First-principles data

PBEsol on HSE06 geometries gives Ga on Zr's site next to Nb on Zr's site in monoclinic ZrO2 (P21/c) (charge +1, spin 1/2, about C1 symmetry, nucleus: Zr with 7 O at 2.04 to 2.27 Å, 2.27 Å from the atom with the most spin) (remark: a lower, rearranged state exists; the isotropic part lacks core polarization) a ⁹¹Zr anisotropic hyperfine coupling constant b (A∥ = a + 2b) of 0.43 MHz.